Simulation summary

1. bcc Mo(110)/fcc Cu(111) interface with 45.2 O atoms/nm², bottom layer named first, 11:14 surface-cell coincidence, residual strain ≤ 1.7%, close-packed rows at 4° to those of the preceding crystal: LDA + Landauer transport (remark: the same calculation in r2SCAN missed its lab check on sharp joins of pure metals; an idealized interface; its magnetic state is unsure; a lower structure may exist) AR_↑ 20.7 fΩ m², spin-down resistance-area product 22.4 fΩ m²
2. amorphous HfO2 between TiN(111) electrodes with 5.2 more O per nm², model's 30 Ti atoms bonded to six N in the electrode in a stack: PBEsol on r²SCAN geometries (remark: atoms' shifts narrowly missed their lab check; one small model of the interface; the stack has a lower, rebuilt form) avg. Ti 2p ΔBE (initial state, vs. electrode-interior avg.) 0.00 eV, min. initial-state Ti 2p BE shift vs. the mean BE inside the electrode -0.06 eV, highest Ti 2p binding energy shift in the initial-state approximation, relative to the average binding energy in the electrode interior 0.07 eV
3. Hf(OMe)4 adsorbed on bare β-Mo2N(001), not dissociated, surface concentration 0.69E14 cm-2: vdW-DF2 (remark: the surface is metastable, as it has a lower form) shortest O-Mo bond length between adsorbate and surface 2.23 Å
4. NiSi (space group Pnma), free-standing (010) nanofilm (thickness 1.17 nm), 7 monolayers: DFT (r2SCAN) (remark: this method missed its lab check on elements' work functions) Φ 4.82 eV
5. the gas-phase dissociative electron attachment e⁻ + GaH2Cl → GaH2⁻ + Cl: PBE0-D3(BJ)//ωB97X-D3(BJ) (remark: not checked against measurements) thermochemical reaction threshold ΔE(0 K) 3.39 eV
6. a-Al2O3 slab with 7.2 surface OH per nm², reaction [C2H3O2]* + WF6 → F* + [C2H3O2]WF5* at a full inhibitor layer of acetic acid (bound by AcOH + OH* → C2H3O2* + H2O; 5.4 per nm²), cell footprint 1.11 nm²: r²SCAN+rVV10 (remark: an unconfirmed saddle; one patch of a glass that a learned potential made; other bonds change too; the reference layer relaxed to a lower form; the slab has a lower form) reacting W···O separation at the transition state 1.98 Å, reacting F···Al separation at the transition state 1.83 Å, reacting W···F separation at the transition state 2.35 Å, reacting O···Al separation at the transition state 3.40 Å
7. Si3N4 (space group P63/m), β-Si3N4 prototype, sheared along [0001] on (11-20), all other stresses zero: DFT (r2SCAN) strain perpendicular to the slip plane at a shear strain of 1.4% 0.0 %, strain perpendicular to the slip plane at a shear strain of 3.5% 0.0 %, strain perpendicular to the slip plane at a shear strain of 7% 0.0 %, strain perpendicular to the slip plane at a shear strain of 10.5% 0.0 %, strain perpendicular to the slip plane at a shear strain of 14% -0.1 %, strain perpendicular to the slip plane at a shear strain of 17.5% -0.1 %
8. clean copper (111) surface, AlCl3 adsorbed, cell footprint 0.88 nm²: rev-vdW-DF2//r²SCAN+rVV10 (remark: this method missed its lab check on desorption) non-dissociative adsorption energy (negative if bound) -1.23 eV